Simulation summary

Calculations on Ti<sub>3</sub>Ta<sub>4</sub>W<sub>3</sub>B<sub>8</sub>C<sub>4</sub>N<sub>2</sub> (P-6m2, no. 187) with r²SCAN yield a density of 11.30 g/cm³, an energy above competing phases of 104 meV/atom, a cohesive energy of 7.43 eV/atom and a states at Fermi level of 0.26 per eV per atom.
With r²SCAN, we obtain for Ag<sub>3</sub>Cu<sub>4</sub>O<sub>8</sub> (P-1, no. 2) a net moment of 0.00 μB/atom.
Calculations on Mn<sub>2</sub>(NH<sub>3</sub>)(NH<sub>2</sub>)N (P-1, no. 2) with r²SCAN+rVV10 yield a shear modulus of 25 GPa and a Young's modulus of 63 GPa.
Calculations on AlPO<sub>4</sub> (Cmmm, no. 65) with r²SCAN yield a bulk modulus of 266 GPa. When AlPO4 (phase not stated) is measured, the bulk modulus is 36 GPa.
With r²SCAN, we obtain for the (001) surface of MnGeTe3 (C2/m) a surface energy of 0.05 J/m2.
With r²SCAN+rVV10, we obtain for Cu<sub>3</sub>Sn<sub>2</sub>O<sub>5</sub> (P1, no. 1) (remark: the magnetic order is undecided) a net moment of 0.01 μB/atom.
Calculations on FeCr2O6 (P42/mnm) with r²SCAN+U yield a largest atomic moment of 3.92 μB, a magnetisation of 0.27 T, a size of the spin polarisation at Fermi level of 100 % and a lead of parallel spins over the best other order of -13.3 meV per magnetic atom.
Calculations on ZrSnSiO<sub>6</sub> (P-31c, no. 163) with r²SCAN+rVV10 yield an energy of formation of -2.73 eV/atom.